Calculated properties

Crystal & Symmetry & Theory & Remark & Energy of mixing from Ba2CrNbO6 and Sr2CrNbO6 in the Fm-3m structure [meV/atom] \\
\hline
BaSrCrNbO$_6$ & F$\bar{4}$3m, No. 216 & WC & not the ground state; doubtful: it includes the strain energy of another functional's geometry & 5.616 \\